At the PBE0-D3(BJ) level, gaseous Sn(NMe2) shows a Sn-N bond length (central atom to ligand) of 2.028 Å, a q(Sn) of the central atom, IAO of 0.26 e and a QTAIM charge on the central Sn of 0.50 e. According to r²SCAN+rVV10, one H2 molecule in methyl-terminated OSG (SiCOH) with Me/Si ≈ 0.33 (Si$_{30}$C$_{10}$O$_{55}$H$_{30}$ cell) (at one cell's bottleneck, in a ring of 13 Si and 13 O atoms, centred 1.55 Å from the nearest atom of the undisturbed glass, closest contact H to H 2.10 Å) (remark: the glass is a bond-switching model) has a site-to-site jump distance across the barrier of 5.4 Å, a largest net atomic displacement in the glass network on barrier crossing of 0.2 Å, an E$_m$ of that single hop from its higher-energy site (coarser settings) of 0.23 eV and a single-hop migration barrier from the deeper site (coarser settings) of 0.32 eV. According to r²SCAN-D4//ωB97X-D3(BJ), the W(CO)$_2$(NH$_3$)⁻ + CO channel of dissociative attachment to W(CO)$_3$(NH$_3$) in the gas phase (remark: not checked against measurements) has a thermodynamic energy threshold E$_{thr}$ at 0 K of 2.32 eV. At the r²SCAN+rVV10 level, the etch step (*C)3SiH + HF(g) + HF(g) → (*C)3SiF + HF(g) + H2(g) (HF replacing H, with a second HF as the proton's relay) on 4H-SiC(0001) with a monolayer of H (one on each outermost Si atom) (0.98 nm² cell) (remark: on the hexagonally stacked one of this polytype's two terraces) shows a Si-F distance at the transition state (a bond that the reaction forms) of 2.01 Å, a F-H distance at the transition state (a bond that the reaction forms) of 1.21 Å, a H-H distance at the transition state (a bond that the reaction forms) of 1.02 Å, a F-H distance at the transition state (a bond that the reaction breaks, shorter of two) of 1.08 Å, a F-H distance at the transition state (a bond that the reaction breaks, longer of two) of 1.12 Å and a silicon–hydrogen separation in the transition state for the bond that breaks of 1.67 Å. According to binary-encounter-Bethe (BEB) theory on Hartree-Fock orbitals with an ωB97M-V threshold, gaseous RhCl3 (name: rhodium trichloride) (remark: not checked against measurements; Hartree-Fock's electronic state may differ from DFT's; a ground state's spin is unsure) has a maximum total electron ionization cross section σ$_{max}$ of 13.8 Å² and an electron energy E$_{max}$ at peak ionization cross section of 75 eV. According to ωB97M-V//ωB97X-D3(BJ), the gas-phase dissociation TiCp(NH2)⁻ → Ti(NH2) + Cp⁻ (remark: not checked against measurements; a ground state's spin is unsure; spin-contaminated; more diffuse functions might bind the anion more; the ion is at best metastable) has a ΔE$_{diss}$(0 K) of 2.61 eV. At the rev-vdW-DF2 level, SiCl3OC(CH3)(CHC(CH3)(O)) adsorbed on Ru/Si-terminated CsCl-type RuSi(110) (remark: a lower, chelated state may have been missed) shows a change in zero-point energy upon adsorption of -0.01 eV, a q$_{Bader}$(ads) of -1.02 e, a ΔΦ upon adsorption (1 adsorbate per 1.7 nm²) of -0.31 eV and a highest harmonic vibrational frequency of the adsorbate of 3055 1/cm. At the r²SCAN molecular dynamics level, one impact of a neutral 35 eV Ar atom on uncovered Mo(110) substrate (incident along the normal, on a line that passes 0.87 Å from Mo at the top and 0.84 Å from Mo 2.1 Å below the top, slab at 0 K, depths below the host's highest atom, negative above it) (remark: one trajectory, not a mean) shows a kinetic energy of the projectile at t = 1 fs of 35.03 eV, a kinetic energy of the projectile at t = 6 fs of 35.00 eV, a kinetic energy of the projectile at t = 11 fs of 34.80 eV, a kinetic energy of the projectile at t = 16 fs of 33.77 eV, a kinetic energy of the projectile at t = 21.3 fs of 26.72 eV and a kinetic energy of the projectile at t = 26.4 fs of 11.44 eV.